ScYAs in P4/nmm, no. 129 / PET-MAD-S 1.6 (machine-learned potential) / minimum optical phonon frequency ω_min at the Γ point (imaginary modes negative) 115.9 cm-1